DFT results

2H-MoS2, Ba(Mo); r2SCAN+rVV10; nearest-neighbour distance dNN of Ba (neighbour: S), charge +1: 2.64 Å; displacement of Ba from the lattice site in charge state +1: 1.10 Å; nearest-neighbour distance dNN of Ba (neighbour: S), charge -2: 2.76 Å; displacement of Ba from the lattice site in charge state -2: 0.06 Å